| Crystal | Symmetry | Functional | Random-phase approximation (RPA) formation energy E_f normalized per S atom [eV] |
|---|---|---|---|
| chalcopyrite GaCuS₂ | I-42d, No. 122 | derived from the RPA on formation and cohesion (on r2SCAN's orbitals) | -1.48 |